First-principles data

* PCl3 adsorbed on bare C54-TiSi2(001), coverage 0.64 per nm², intact: optB88-vdW (remark: the thin slab distorts; the surface is metastable, as it has a lower form; at best metastable, as a reacted form is lower in r2SCAN+rVV10) shortest bond from adsorbate P to surface Ti 2.45 Å